Computed values

Crystal & Symmetry & Case & Method & Remark & Result \\
\hline
a-Co$_{20}$Si$_{80}$ & - & melt-quench structure, spins initialised parallel & r²SCAN on PBEsol geometries & not fully relaxed; this functional tends to overestimate metals' moments; a learned potential made the glass & D(E$_F$) 0.31 states/(eV atom) \\
[Ce(NCS)(H$_2$O)$_7$]²⁺(aq) & - & dodecahedral, doublet, ligand bound by 1 N; ligand, in any protonation state: thiocyanate & ωB97M-V/SMD//B3LYP-D4 with no outer waters & - & Ce–ligand Wiberg bond order (N donor) 0.46; lowest Ce–H2O bond order (Wiberg) 0.29; largest Ce–O(water) Wiberg bond index 0.32 \\
amorphous Ga-Zn oxide (Ga:Zn = 2:1) & - & O atom (bonded to 2 Ga and 1 Zn; 3.62 Å from the defect) at an O vacancy holding two H (charge +2; as one H on metal and a hydroxyl; the missing O was bonded to 2 Ga and 1 Zn; nearest metals Zn at 1.7 Å, Ga at 1.8 Å, Ga at 3.1 Å, Ga at 3.3 Å and Ga at 3.3 Å) & r²SCAN & not checked against measurements; a learned potential made the glass; includes a lasting rearrangement of the glass; without the cell's charged background, about 0.2 eV higher per unit of positive charge; with the core hole its sign may differ & O 1s binding energy shift in the initial-state approximation, relative to the O mean in the pristine film 0.15 eV; initial-state contribution to the O 1s binding energy shift, referenced to the same atom with no defect present 0.08 eV \\
Ni2Si & Pnma & interstitial B, another low site, B next to 6 Ni and 3 Si, 1.30 Å from the nearest ideal Si site & PBEsol on rescaled r²SCAN geometries & not checked against measurements & energy above the r2SCAN ground-state configuration (B coordinated by 5 Ni and 3 Si, ZPE not included) 0.14 eV \\
bare Ru(0001) & - & band of the symmetric C-H stretch of CH3 bonded to C (2 modes per cell) at the reacting site after the step SiH3(NiPr2) → SiH3* + NiPr2*, 1.0 nm² cell & rev-vdW-DF2 & the product may have lower forms & average length of the stretching bonds 1.101 angstrom \\
Si(CH$_2$Cl)(CH$_3$)$_2$-OSiH$_3$ cluster (model of a silylated oxide or low-k film) undergoing Si-O bond scission by water in aqueous solution & - & in neat water with 3 additional explicit waters, associative route & ωB97M-V/SMD//B3LYP-D4 & this method missed its lab check & Gibbs free energy of association of the separated reactants into the reactant complex at 25 °C 22.5 kJ/mol; G$_{rel}$ of the 1st TS (forming Si–O bond, 25 °C, zero at separated reactants) 125.1 kJ/mol; free energy of intermediate 1 (adduct) at 25 °C with respect to the separated reactants 123.6 kJ/mol; ΔG(IM2) relative to isolated reactants (adduct, T = 25 °C) 132.7 kJ/mol; Gibbs free energy of the third transition state (Si–O cleavage with 2 H transfers) relative to the separated reactants at 25 °C 134.1 kJ/mol; relative free energy of the product complex (PC) at 25 °C, with the sum of the isolated reactants set to zero 32.7 kJ/mol \\
SnS-type monolayer of Sn$_2$SSe (Sn and S above, Sn and Se below) & - & optimized after seeding polar displacements & LDA & not checked against measurements & armchair lattice constant 4.177 angstrom; unit-cell length along the zig-zag direction 4.098 angstrom; geometric thickness (between the outermost planes of atomic centers) 2.76 angstrom; polar cation displacement along the armchair direction 0.181 angstrom; in-plane component of the 2D polarization 172 pC/m; out-of-plane electrostatic potential difference Δφ, vacuum above minus below 0.031 V \\
amorphous InGaO_x (In/Ga = 2/1) & - & O atom (bonded to 2 In and 1 Ga; 2.93 Å from the defect) at interstitial H (charge -1; as H on metal; nearest metals In at 1.9 Å, In at 2.3 Å, Ga at 3.0 Å, Ga at 3.1 Å and In at 3.2 Å) & LAK on r²SCAN geometries & such values missed their lab check; a learned potential made the glass; usually not the lowest form at this charge & ¹⁷O C_Q 5.50 MHz \\
single W adatom on the Cu(100) surface whose outermost layer is one-quarter Ag & - & - & r²SCAN+rVV10 & the adatom is metastable, as it's lower once it enters or rearranges the surface; the added element's arrangement is assumed & adatom–surface-atom exchange energy -1.156 eV \\
RuO$_2$ & P4$_2$/mnm & rutile-type, (110)[001] shear, all other stress components relaxed & r²SCAN & - & small-strain shear modulus 123 GPa \\
hexagonal La$_2$O$_3$ & - & $\mathrm{H_{i}}$-$\mathrm{Hf_{La}}$, defect charge +2, C1 point symmetry & r²SCAN & - & hydrogen–oxygen bond distance in the defect center 0.988 angstrom; d(H···O) from the defect H to the closest acceptor it faces 1.676 angstrom; total spin moment m$_{spin}$ 0 Bohr magnetons \\
the gas-phase abstraction Ru(PhEt)(chd) + F → Ru(cyclo[CH2CHCHCHCHCH])(PhEt) + HF & - & PhEt: ethylbenzene, chd: 1,3-cyclohexadiene & PW6B95-D3(BJ)//ωB97X-D3(BJ) & the same calculation in ωB97M-V missed its lab check on transition metals' reaction enthalpies & reaction enthalpy ΔH$_r$ (298 K) -210.9 kJ/mol \\
α-quartz GeO$_2$ & - & $\mathrm{F_{O}}$-$\mathrm{F_{O}}$, charge +1, spin 1/2, about C1 symmetry, nucleus: F with 1 Ge at 1.79 Å, part of the defect, 2.18 Å from the atom with the most spin & r²SCAN on HSE06 geometries & this charge is never the stable one & Voronoi atomic spin population ρ 0.102 electrons \\
amorphous SiO$_2$ with one OH group per six Si atoms (Si$_{36}$O$_{75}$H$_6$ model) & - & one Cl2 molecule & transition-state theory on r²SCAN on r²SCAN+rVV10 geometries & not checked against measurements; the glass is a bond-switching model; uncertain by an order of magnitude or more; a real film may be far more permeable; in some cells a lower path may be missing, or counted from a lower form of the glass & decadic logarithm of the gas permeability coefficient in mol/(m s Pa), low-concentration limit, 200 °C, median of 5 model cells -34.0; decadic logarithm of the gas permeability coefficient in mol/(m s Pa), low-concentration limit, 400 °C, median of 5 model cells -28.4 \\
amorphous InGaZnO_x (In/Ga/Zn molar ratio 1/3/2) & - & Ga atom (with a share of the trapped electrons; neighbours O at 1.84, 1.89 and 1.90 Å; nearest metal Ga at 2.50 Å; 1.58 Å from the defect) at an O vacancy with one H 2.2 Å away (charge -1; as H on metal; the missing O was bonded to 3 Ga; the metals nearest to the vacant site are Ga at 1.6 Å, Ga at 1.6 Å, Ga at 2.5 Å, Ga at 3.2 Å and Ga at 3.3 Å) & LAK on r²SCAN geometries & such values missed their lab check; a learned potential made the glass; metals trap two of the electrons, and in HSE06 such forms are almost never as stable as charge +1; the sign means little, as η is near 1 & gallium-71 quadrupolar coupling C_Q -18.9 MHz; EFG asymmetry parameter η 0.94 \\
the aqueous equilibrium [In(C2H4NO2)2(H2O)2]⁺ + C2H4NO2⁻ ⇌ [In(C2H4NO2)3] + 2 H2O & - & ligand, in any protonation state: glycinate & ωB97M-V/SMD//B3LYP-D4 with no outer waters & this method missed its lab check; the method's mean absolute error on like measurements is 9.3 log units & log K for binding at 25 °C 14.9; Δ$_r$G⦵(25 °C) -85.1 kJ/mol \\
amorphous Ga2O3 & - & O atom (bonded to 3 Ga; to 2 Ga without the defect; 2.47 Å from the defect) at interstitial H (charge -1; as H on metal; nearest metals Ga at 1.7 Å, Ga at 1.8 Å, Ga at 2.6 Å, Ga at 2.9 Å and Ga at 3.2 Å) & HSE06 on r²SCAN geometries & such values missed their lab check; a learned potential made the glass; usually not the lowest form at this charge; the sign means little, as η is near 1 & ¹⁷O C_Q -5.04 MHz \\
tetragonal P42/nmc Hf$_{0.25}$Zr$_{0.75}$O$_2$ with Sr substituting 6.25% of the cation sites and charge-compensating vacancies on 3.12% of the O sites & - & stress-free, Zr$_{23}$Hf$_7$Sr$_2$O$_{62}$ SQS supercell, one configuration & PBEsol & not checked against measurements; the tetragonal cell is distorted, and is tetragonal only on average; nearer to cubic than to tetragonal & min(a$_{pc}$, b$_{pc}$, c$_{pc}$) 5.115 angstrom; intermediate pseudocubic lattice parameter 5.124 angstrom; longest pseudocubic lattice constant 5.140 angstrom \\
amorphous InGaZnO_x (In/Ga/Zn molar ratio 1/3/6) & - & Zn atom (bonded to 3 O; 1.44 Å from the defect) at an O vacancy with one H 4.2 Å away (charge -1; as H on metal; the missing O was bonded to 1 Ga and 3 Zn; the metals nearest to the vacant site are Zn at 1.4 Å, Zn at 1.4 Å, Zn at 1.6 Å, Zn at 3.4 Å and Zn at 3.4 Å) & r²SCAN & such values missed their lab check; a learned potential made the glass; metals trap two of the electrons, and in HSE06 such forms are almost never as stable as charge +1 & ⁶⁷Zn quadrupole coupling constant (C_Q) 21.4 MHz; EFG asymmetry parameter η 0.70 \\
clean (111) surface of platinum & - & Si atom (in Cl2Si; bonded to 2 Cl, and to 2 Pt of the surface) of reacted SiH2Cl2 (split into Cl2Si (on Pt) and 2 × H (on Pt)), coverage 0.94 × 10¹⁴ cm⁻² & RPBE ΔSCF on r²SCAN+rVV10 geometries & its lab check passed, but had no case like this; other products may be lower & Si 2p3/2 core-level binding energy (CLBE, Fermi-level reference, aligned to one measured peak) 100.76 eV \\
a-SnO$_2$ & - & one Ne atom, at one cell's bottleneck, in a ring of 4 Sn and 4 O atoms, centred 1.66 Å from the nearest atom of the undisturbed glass, closest contact Ne to O 2.08 Å, at the transition state & r²SCAN+rVV10 & a learned potential made the glass; bonds of the glass change & harmonic wavenumber ν̃ of the highest-frequency guest mode in a rigid glass matrix 500 cm^-1; 2nd highest guest harmonic frequency in the frozen-host approximation 320 cm^-1 \\
Ni$_3$Si & Pm$\bar{3}$m & interstitial Cl diffusion & r²SCAN+rVV10 + harmonic transition-state theory on rescaled r²SCAN geometries and vibrations & not checked against measurements; the small cell strains the interstitial, raising its energy; the small cell strains the saddle, raising its energy; most of the impurity would be trapped at vacancies, so a measured diffusivity would be lower; reaching this path from the most stable site may cost more & log10 diffusivity (m²/s, T = 100 °C) -9.0; log10 diffusivity (m²/s, T = 400 °C) -8.3; log10 diffusivity (m²/s, T = 800 °C) -8.0; activation energy for diffusion from the Arrhenius slope at 400 °C 0.10 eV; log10 D$_0$ (D$_0$ in m²/s, T = 400 °C) -7.6 \\
diamond-cubic Ge & - & $\mathrm{V_{Ge}}$-$\mathrm{P_{Ge}}$, at the measured lattice, charge -2, spin 1/2, about Cs symmetry, nucleus: Ge with 4 Ge at 2.46 to 2.53 Å, 2.53 Å from the atom with the most spin, mean of 2 alike & PBEsol on HSE06 geometries & probably depends on the cell's size; sensitive to the k-mesh & Voronoi atomic spin population ρ 0.054 electrons \\
β-SiC & - & $\mathrm{Cr_{Si}}$ center, 3C polytype, charge 0, spin 1, about Td symmetry, nucleus: C with 4 Si at 1.89 Å, 3.62 Å from the atom with the most spin, mean of 12 alike & DD-PBE0 on HSE06 geometries & - & isotropic HFCC for ¹³C 0.20 MHz; axial component b of the carbon-13 hyperfine tensor (A∥ = a + 2b) 0.47 MHz; Voronoi atomic spin population ρ 0.000 electrons \\